Computed values

layered LiMoO2 (R-3m), at 4 GPa by r2SCAN → lowest optical phonon at the zone centre (negative if imaginary) 286.3 cm⁻¹
Sr2MgB2O6 (C2/m) by PBEsol → lowest optical phonon at the zone centre (negative if imaginary) 104.7 cm⁻¹, mean lattice thermal conductivity at 300 K 3.988 W/(m K), mean lattice thermal conductivity at 300 K with a single isotope of each element 4.062 W/(m K)
SnSe2 (R-3m), at 4.5 GPa by vdW-DF3-opt1 → lowest optical phonon at the zone centre (negative if imaginary) 107.7 cm⁻¹
Hg5SSeTe3 (R3m), uniaxial strain ∥ [0001]: -2% by SevenNet-l3i5 (machine-learned potential) → lowest optical phonon at the zone centre (negative if imaginary) 12.04 cm⁻¹
TaNb6Zn (Pm-3) by HSE06 → lowest optical phonon at the zone centre (negative if imaginary) 89.26 cm⁻¹
SrAg5 (P6/mmm), keeping the SrMg5 lattice by r2SCAN → lowest optical phonon at the zone centre (negative if imaginary) 27.08 cm⁻¹
LiCaP (P4/nmm) by PBEsol → lowest optical phonon at the zone centre (negative if imaginary) 147.2 cm⁻¹
AlSb (P42/mnm), keeping the GaSb lattice by HISS → lowest optical phonon at the zone centre (negative if imaginary) 15.03 cm⁻¹
SnGe8Pb3 (Pmm2) by PET-MAD-S 1.6 (machine-learned potential) → lowest optical phonon at the zone centre (negative if imaginary) 15.15 cm⁻¹
MgGeSe2 (R-3m) by r2SCAN → lowest optical phonon at the zone centre (negative if imaginary) 33.02 cm⁻¹
LiZn2InSe4 (I-42m) by vdW-DF2 → lowest optical phonon at the zone centre (negative if imaginary) 61.99 cm⁻¹
ordered Hg0.8Zn0.2S (I-4m2), +1% axial strain along [100] at fixed cross-section by PET-OMAD-S (machine-learned potential) → lowest optical phonon at the zone centre (negative if imaginary) 17.14 cm⁻¹